With GGA-PBEsol, we obtain for Au grain-boundary diffusion in fcc Rh along the Σ5 (210)[001] symmetric tilt boundary (remark: the same calculation in r2SCAN missed its lab check) a segregation energy from its most stable site in bulk Rh (negative if bound) of -0.76 eV.